Calculated properties

Zr on Mg's site in MgZn3Se4 [P-43m] (an ordered alloy) was studied in r²SCAN, where its r_min(Zr–Se), charge state q = +2 equals 2.55 Å, its Δr(Zr) from the lattice site, q = +2 equals 0.01 Å, its r_min(Zr–Se), charge state q = +1 equals 2.61 Å, its Δr(Zr) from the lattice site, q = +1 equals 0.01 Å, its r_min(Zr–Se), charge state q = 0 equals 2.65 Å and its Δr(Zr) from the lattice site, q = 0 equals 0.01 Å.